DFT results

glassy InGaZnO4, O atom (neighbours Zn at 1.96 Å (which has 5 O), In at 2.12 Å (4 O), In at 2.16 Å (5 O), In at 2.36 Å (7 O); 3.14 Å from the defect) at an O vacancy holding one H (charge 0; as H on metal; the missing O was bonded to 2 In and 1 Zn; nearest metals In at 2.0 Å, In at 2.0 Å, Zn at 2.2 Å, Ga at 2.9 Å and Ga at 3.0 Å) by r2SCAN meta-GGA (remark: not checked against measurements; a learned potential made the glass; it may ionize in a larger cell; this form is never the stable one in HSE06) -> isotropic ¹⁷O hyperfine coupling -77.0 MHz, principal ¹⁷O hyperfine value (smallest in size) -65.0 MHz, principal ¹⁷O hyperfine value (middle in size) -65.0 MHz, principal ¹⁷O hyperfine value (largest in size) -100 MHz
amorphous indium gallium zinc oxide with an atomic ratio of In:Ga:Zn = 1:4:1, O atom (neighbours Zn at 1.85 Å (which has 4 O), Ga at 2.07 Å (4 O), In at 2.12 Å (5 O), In at 2.13 Å (6 O); 2.95 Å from the defect) at an O vacancy (charge +1; the missing O was bonded to 3 Ga; nearest metals Ga at 1.8 Å, Ga at 2.1 Å, Ga at 3.0 Å, Zn at 3.1 Å and Ga at 3.5 Å) by r2SCAN meta-GGA (remark: not checked against measurements; a learned potential made the glass; this form is never the stable one in HSE06) -> isotropic ¹⁷O hyperfine coupling -66.9 MHz, principal ¹⁷O hyperfine value (smallest in size) -60.7 MHz, principal ¹⁷O hyperfine value (middle in size) -60.8 MHz, principal ¹⁷O hyperfine value (largest in size) -79.2 MHz